DFT results

* rhombohedral Ag<sub>3</sub>SbO<sub>3</sub> (space group R3c): HSE06@PBE calculated smallest direct gap 3.023 eV
* monoclinic ordered Hf<sub>0.5</sub>Ti<sub>0.5</sub>S<sub>2</sub> (space group P2/m): HSE calculated smallest direct gap 1.024 eV